When a 2D form of orthorhombic CaSn2S5 in No. 59 (3-layer slab) is calculated with rVV10, the electron affinity is 5.40 eV.
When a 2D form of monoclinic KSnFBr2 in No. 11 (layer count 1) is calculated with LDA, the electron affinity is 3.18 eV.
When a 2D form of monoclinic Bi5SbSe2Te7 in No. 8 (2-layer slab) is calculated with rVV10 (remark: doubtful), the electron affinity is 4.87 eV.
When a slab cut parallel to the (100) plane of CsAgBr2 (around 10 Å in thickness) is calculated with HSEsol, the electron affinity is 2.76 eV.